- orthorhombic Ir1 P1 Te1 (#29), temperature: 300: Boltzmann equation in PET-MAD, on a structure that the potential relaxed and DFT didn't average lattice thermal conductivity at 300 K from the Boltzmann transport equation with a machine-learned potential 32.56 W m-1 K-1, lattice thermal conductivity (LTC) along the highest-LTC direction, MLFF-based BTE, 300 K 35.94 W m-1 K-1, lattice contribution to the thermal conductivity at 300 K, minimized over direction (Boltzmann equation, ML interatomic potential) 28.87 W m-1 K-1, ratio of maximum to minimum directional lattice thermal conductivity at 300 K from the Boltzmann transport equation with a machine learning interatomic potential 1.24, mean lattice contribution to the thermal conductivity at 300 K with all elements monoisotopic (Boltzmann equation, machine-learnt potential) 35.57 W m-1 K-1, mean ratio of phonon linewidth to phonon frequency at 300 K from the Boltzmann equation with MLIP force constants 0.21 %